Calculated properties

bare Cu(111) vs. methylated a-SiO2 as a SiOCH model (2.8 nm⁻² Si-CH3, 1.4 nm⁻² OH), initial uptake of bis(ethylcyclopentadienyl)ruthenium after the inhibitor pivalic acid (100 Pa; a full layer wherever it stays), precursor partial pressure 10 Pa
functional: transition-state theory on optB88-vdW//r²SCAN+rVV10 (no better than guessing on published processes)
remark: r2SCAN+rVV10 missed its lab check on sticking probabilities; first steps on ideal surfaces, not a film's selectivity; one patch of a glass that a learned potential made; the slab may have a lower form; this approach missed its lab check on selectivity; uptake on Cu(111) is rough; uptake on SiOCH may be too high
log10 of the uptake rate on Cu(111) over that on SiOCH (150 °C): -0.1
log10 of the uptake rate on Cu(111) over that on SiOCH (250 °C): -1.0
log10 of the uptake rate on Cu(111) over that on SiOCH (350 °C): -1.2